Task: estimate the r2SCAN shifted to the HSE06 gap result for triclinic Be$_{2}$MgKF$_{8}$ (space group No. 2).
Answer: calculated E$_{onset}$ − E$_{g}$ 0.13 eV, E$_{onset}$ (direct absorption, α = 10/μm) 3.26 eV, linear absorption coefficient (direct transitions, 589 nm) 0.00 per μm and theoretical maximum power conversion efficiency of a 0.5 μm thick solar cell from direct absorption 3.9 %